formula & symmetry & theory & result \\
\hline
post-aragonite SrCO3 & Pmmn, #59 & r²SCAN & nearest neighbours (C–O) 1.28 Å; nearest neighbours (Sr–O) 2.61 Å \\
ZrCsSe2F & P2_1/m, #11 & r2SCAN+rVV10 & nearest neighbours (Zr–F) 1.99 Å; nearest neighbours (Zr–Se) 2.63 Å; nearest neighbours (Cs–F) 2.88 Å \\
RbLiHgF6 & P312 & r²SCAN & nearest neighbours (Li–F) 2.03 Å; nearest neighbours (Hg–F) 2.08 Å; nearest neighbours (Rb–F) 2.79 Å \\
Ni4Ca2GeSi3 & P-4m2, #115 & r²SCAN & nearest neighbours (Ni–Si) 2.31 Å; nearest neighbours (Ni–Ge) 2.36 Å; nearest neighbours (Ca–Ni) 3.04 Å \\
PdPtBi6 & R-3 & r2SCAN+rVV10 & nearest neighbours (Pt–Bi) 2.77 Å; nearest neighbours (Pd–Bi) 2.79 Å \\
ScNi9Al2 & P4/mmm & r²SCAN & nearest neighbours (Ni–Ni) 2.47 Å; nearest neighbours (Ni–Al) 2.48 Å; nearest neighbours (Sc–Ni) 2.54 Å \\
CuCmOS & P4/nmm, #129 & r²SCAN & nearest neighbours (Cm–O) 2.30 Å; nearest neighbours (Cu–S) 2.40 Å \\
Al2Pt7Sr3 & R-3m, #166 & r²SCAN & nearest neighbours (Pt–Al) 2.50 Å; nearest neighbours (Pt–Pt) 2.80 Å; nearest neighbours (Sr–Al) 3.25 Å; nearest neighbours (Sr–Pt) 3.26 Å \\
Ca2Pt5P2 & P4/mmm & r²SCAN & nearest neighbours (P–P) 2.22 Å; nearest neighbours (Pt–P) 2.38 Å; nearest neighbours (Ca–Pt) 2.93 Å \\
Pt5Co2Fe & Pbam, #55 & r²SCAN & nearest neighbours (Co–Pt) 2.64 Å; nearest neighbours (Fe–Pt) 2.65 Å; nearest neighbours (Pt–Pt) 2.70 Å \\
Ti3SCl7 & P3 & r2SCAN+U+rVV10 & nearest neighbours (Ti–Cl) 2.39 Å; nearest neighbours (Ti–S) 2.41 Å \\
Zn4Ag3 & I4/mmm, #139 & r²SCAN & nearest neighbours (Zn–Zn) 2.64 Å; nearest neighbours (Ag–Zn) 2.75 Å \\
Mg3AgIn4 & C2/m & r²SCAN & nearest neighbours (Mg–Ag) 2.78 Å; nearest neighbours (Ag–In) 2.84 Å; nearest neighbours (Mg–In) 3.11 Å; nearest neighbours (In–In) 3.16 Å \\
ZnCu2Ti3 & P4/mmm, #123 & r²SCAN & nearest neighbours (Ti–Cu) 2.63 Å; nearest neighbours (Ti–Zn) 2.74 Å \\
Tl2BrF3 & C2/m, #12 & r2SCAN+rVV10 & nearest neighbours (Tl–F) 2.15 Å; nearest neighbours (Tl–Br) 2.54 Å \\
Co3SnTe5 & P2/m & r²SCAN & nearest neighbours (Co–Te) 2.49 Å; nearest neighbours (Co–Sn) 2.61 Å \\
MnCu3Au4 & Pmma & r²SCAN & nearest neighbours (Cu–Au) 2.68 Å; nearest neighbours (Mn–Au) 2.73 Å \\
Zn3Au2Mn & Cmmm, #65 & r²SCAN & nearest neighbours (Au–Zn) 2.73 Å; nearest neighbours (Mn–Au) 2.75 Å \\
Au5PtBa6 & Cmmm, #65 & r²SCAN & nearest neighbours (Ba–Pt) 3.36 Å; nearest neighbours (Ba–Au) 3.38 Å \\
Cr4MgCu2S8 & R-3m, #166 & r²SCAN & nearest neighbours (Cu–S) 2.19 Å; nearest neighbours (Cr–S) 2.37 Å; nearest neighbours (Cu–Mg) 2.51 Å \\
Sc3Y4S8 & C2/m, #12 & r²SCAN & nearest neighbours (Sc–S) 2.64 Å; nearest neighbours (Y–S) 2.69 Å \\
SnBaSb & P-6m2, #187 & r2SCAN+rVV10 & nearest neighbours (Sn–Sb) 2.97 Å; nearest neighbours (Ba–Sb) 3.79 Å \\
BiMn6O12P & F-43m, #216 & r2SCAN+U & nearest neighbours (P–O) 1.53 Å; nearest neighbours (Mn–O) 2.00 Å; nearest neighbours (Bi–O) 2.41 Å \\
In5Ba & P6/mmm, #191 & r²SCAN & nearest neighbours (In–In) 3.00 Å; nearest neighbours (Ba–In) 3.73 Å \\
Sc3TiPt12 & P4/mmm & r²SCAN & nearest neighbours (Pt–Pt) 2.75 Å; nearest neighbours (Ti–Pt) 2.75 Å; nearest neighbours (Sc–Pt) 2.79 Å \\
GaPtV & P2_1/m, #11 & r²SCAN & nearest neighbours (Pt–Ga) 2.58 Å; nearest neighbours (V–V) 2.60 Å \\
Sc5Te & Cm, #8 & r²SCAN & nearest neighbours (Sc–Te) 3.04 Å; nearest neighbours (Sc–Sc) 3.07 Å \\
C3N & Cmmm & r2SCAN+rVV10 & nearest neighbours (N–N) 1.09 Å; nearest neighbours (C–C) 1.42 Å \\
Bi25O38 & P1, #1 & r²SCAN & nearest neighbours (Bi–O) 2.06 Å \\
SrCa2Mg & P4/mmm & r²SCAN & nearest neighbours (Ca–Mg) 3.46 Å; nearest neighbours (Sr–Sr) 4.03 Å \\
Rb3Zn2MnF9 & P-3m1 & r2SCAN+U & nearest neighbours (Zn–F) 2.04 Å; nearest neighbours (Mn–F) 2.12 Å; nearest neighbours (Rb–F) 2.93 Å \\
LiPdInF6 & P42nm & r²SCAN & nearest neighbours (Li–F) 2.05 Å; nearest neighbours (In–F) 2.08 Å; nearest neighbours (Pd–F) 2.15 Å \\